First-principles data

formula; space group; system; functional; phonon frequency below which 50% of the heat is carried for a grain size of 100 nm [cm^-1]; phonon frequency below which 90% of the heat is carried for a grain size of 100 nm [cm^-1]
CuPdO2; Pmna, #53; at 600 K; r²SCAN; 97; 212
MgSnTe2; P3m1, #156; at 300 K; r2SCAN+rVV10; 38; 73
Sr2ZnSbP; P21/m; at 300 K; r2SCAN+rVV10; 55; 114
SrNiOS; P4/nmm, #129; at 300 K; r²SCAN; 75; 152
Mg7NiSi4O16; P-1, #2; at 300 K; r2SCAN+U; 125; 259
Zr2Ni2InBi; I-42d, #122; at 300 K; r²SCAN; 73; 160
ZnAlBS4; I-4, #82; at 300 K; r²SCAN; 74; 152
InTaO4; Pnc2, #30; at 600 K; r²SCAN; 79; 257